First-principles data

At the r²SCAN+rVV10 level, dicobalt hexacarbonyl tert-butylacetylene adsorbed on hydroxylated α-Al2O3(0001), with 15.3 bridging OH per nm² (coverage 0.73 per nm², intact) (remark: not checked against measurements) shows an adsorption energy (negative if bound) of -1.05 eV. At the HSE06-D3//r²SCAN+rVV10 level, CoCp2 adsorbed on bare α-quartz SiO2(0001), closed by siloxane bridges (coverage 0.70 per nm², intact) (remark: not checked against measurements) shows an adsorption energy (negative if bound) of -0.53 eV. According to rev-vdW-DF2, EtCOOH adsorbed on Ir(111), with a quarter layer of O in fcc hollows (2×2) (coverage 0.98 per nm², intact) (remark: not checked against measurements; at best metastable, as a reacted form is lower in r2SCAN+rVV10) has an adsorption energy (negative if bound) of -1.09 eV. According to r²SCAN+rVV10, the Cl atom adsorbed on pristine Si(100) in the p(2×2) buckled-dimer reconstruction (coverage 0.85 per nm²) (remark: this method missed its lab check) has an adsorption energy (negative if bound) of -4.05 eV and an adsorption energy (against half a free Cl2 molecule) of -2.74 eV. At the ωB97M-V//r²SCAN+rVV10 level, RuCp2 adsorbed on hydroxylated monoclinic ZrO2(-111), with 4.5 bridging OH per nm² (coverage 0.75 per nm², intact) (remark: not checked against measurements) shows an adsorption energy (negative if bound) of -0.93 eV. According to r²SCAN+rVV10, SnCl4 adsorbed on single-layer MoS2 without a substrate (coverage 0.72 per nm², intact) (remark: not checked against measurements) has an adsorption energy (negative if bound) of -0.42 eV. According to vdW-DF2, H2Se adsorbed on bare Rh(111) (coverage 1.01 per nm², intact) (remark: the same calculation in r2SCAN+rVV10 missed its lab check; at best metastable, as a reacted form is lower in r2SCAN+rVV10) has an adsorption energy (negative if bound) of -0.75 eV. At the ωB97M-V//r²SCAN+rVV10 level, acetic acid adsorbed on bare monoclinic HfO2(-111) (coverage 0.76 per nm², intact) (remark: at best metastable, as a reacted form is lower in r2SCAN+rVV10) shows an adsorption energy (negative if bound) of -1.80 eV. According to optB88-vdW//rev-vdW-DF2, MoOCl4 on B-precovered Mo(110) (23.2 B/nm²) (1.12 nm² cell) (remark: the same calculation in rev-vdW-DF2 missed its lab check on clean surfaces; an adsorbed state may be short-lived) has an adsorption energy (negative if bound) of -2.13 eV. According to rev-vdW-DF2, CoCp2 adsorbed on TiN(111), with a full layer of O in the places of the next N (coverage 1.08 per nm², intact) (remark: not checked against measurements; an idealized termination) has an adsorption energy (negative if bound) of -1.64 eV. According to ωB97M-V//r²SCAN+rVV10, SiHMe3 adsorbed on bare β-Ga2O3(010) (coverage 0.73 per nm², intact) (remark: not checked against measurements; the surface is metastable, as it has a lower form; at best metastable, as a reacted form is lower in r2SCAN+rVV10) has an adsorption energy (negative if bound) of -1.12 eV. At the rev-vdW-DF2 level, atomic Cl adsorbed on Co/Si-terminated CoSi(100) precovered with 8.5 Cl per nm² (1.17 nm² cell) (remark: this method missed its lab check on clean surfaces; the surface itself rearranges; the layer rearranges into a higher form than its reference, and a lower one may exist) shows an adsorption energy (negative if bound) of -2.03 eV and a change in adsorption energy from the clean surface (positive if weaker) of 1.42 eV. At the rev-vdW-DF2//r²SCAN+rVV10 level, adsorbed SiF4 on hydroxylated hexagonal-phase La2O3(0001) with a hydroxyl density of 10.0 OH nm⁻² (coverage 0.83 per nm², intact) (remark: not checked against measurements; one of several forms of this termination; the surface is metastable, as it has a lower form; a bond of the surface opens) shows an adsorption energy (negative if bound) of -2.14 eV. At the r²SCAN+rVV10 level, SiH3(NMe2) adsorbed on bare NiSi(010), in the setting Pnma, whose b is the shortest axis (coverage 0.89 per nm², intact) (remark: not checked against measurements; the thin slab distorts; the surface is metastable, as it has a lower form) shows an adsorption energy (negative if bound) of -2.26 eV. According to r²SCAN+rVV10, H2O on a clean germanium (100) surface, p(2×2) reconstruction with asymmetric (buckled) dimers (coverage 0.78 per nm², intact) (remark: this method missed its lab check) has an adsorption energy (negative if bound) of -0.65 eV. According to rev-vdW-DF2, NH3 adsorbed on Ru(10-15) (remark: this method missed its lab check) has an adsorption energy (negative if bound) of -1.35 eV. According to RPBE-D3//r²SCAN+rVV10, ZnMe2 adsorbed on hydroxylated bixbyite In2O3(111), with 3.4 bridging OH per nm² (coverage 0.56 per nm², intact) (remark: not checked against measurements; at best metastable, as a reacted form is lower in r2SCAN+rVV10) has an adsorption energy (negative if bound) of -0.73 eV. According to RPBE-D3//r²SCAN+rVV10, C2H6 adsorbed on amorphous Si3N4 with 4.3 NH2 and 4.3 NH per nm² (coverage 0.86 per nm², intact) (remark: not checked against measurements; one small patch, and a learned potential made the glass; the surface is metastable, as it has a lower form) has an adsorption energy (negative if bound) of -0.33 eV. At the rev-vdW-DF2 level, atomic O adsorbed on Cu(100), with half a layer of Cl in fourfold hollows (c(2×2)) (coverage 0.99 per nm²) (remark: not checked against measurements) shows an adsorption energy (negative if bound) of -4.04 eV and an adsorption energy (against half a free O2 molecule) of -0.96 eV. According to rev-vdW-DF2//r²SCAN+rVV10, atomic Cl adsorbed on a free monolayer of WSe2 (coverage 0.66 per nm²) (remark: not checked against measurements) has an adsorption energy (negative if bound) of -1.12 eV and an adsorption energy (against half a free Cl2 molecule) of 0.30 eV. At the r²SCAN+rVV10 level, fluorinated wz-ZnO(10-10) (11.9 F/nm²) with adsorbed HCOOH (coverage 0.75 per nm², intact) (remark: not checked against measurements; the surface is metastable, as it has a lower form; at best metastable, as a reacted form is lower in r2SCAN+rVV10) shows an adsorption energy (negative if bound) of -1.21 eV. At the rev-vdW-DF2 level, CH3 on Al-terminated γ-TiAl(110) (remark: this method missed its lab check) shows an adsorption energy (negative if bound) of -1.87 eV and a formation energy (against CH4(g) and H2(g)) of 0.59 eV. At the RPBE-D3//r²SCAN+rVV10 level, ZrCl4 on fluorinated TiO2(101) (anatase) carrying 5.2 terminal F and 5.2 bridging F per square nanometre (coverage 0.86 per nm², intact) (remark: not checked against measurements) shows an adsorption energy (negative if bound) of -0.40 eV. At the rev-vdW-DF2 level, HMe-amd adsorbed on Al-terminated RuAl(100) (HMe-amd: N,N'-dimethylacetamidine) (remark: this method missed its lab check) shows an adsorption energy (negative if bound) of -1.97 eV and a formation energy (against CH4(g), NH3(g) and H2(g)) of 2.58 eV. At the RPBE-D3//r²SCAN+rVV10 level, acetic acid adsorbed on Si0.5Ge0.5(100), with OH on each dimer's Si and H on its Ge, on alternate sides of the row (coverage 0.82 per nm², intact) (remark: not checked against measurements; one random arrangement of the alloy; at best metastable, as a reacted form is lower in r2SCAN+rVV10) shows an adsorption energy (negative if bound) of -0.77 eV. According to r²SCAN+rVV10, EtNH2 adsorbed on bare C54-TiSi2(001) (coverage 0.64 per nm², intact) (remark: not checked against measurements; the thin slab distorts; the surface is metastable, as it has a lower form) has an adsorption energy (negative if bound) of -1.55 eV. According to RPA+rSE@PBEsol//r²SCAN+rVV10, HfCl4/H:4H-SiC(000-1), with each top-layer C bonded to a single H (coverage 1.02 per nm², intact) (remark: not checked against measurements) has an adsorption energy (negative if bound) of -0.37 eV. According to RPBE//rev-vdW-DF2, the AlClI2 adsorbate on the Al/Sc-terminated Al3Sc(111) facet (remark: the same calculation in rev-vdW-DF2 missed its lab check) has an adsorption energy (negative if bound) of -1.16 eV and a formation energy (against Al(s), HCl(g), HI(g) and H2(g)) of -3.90 eV.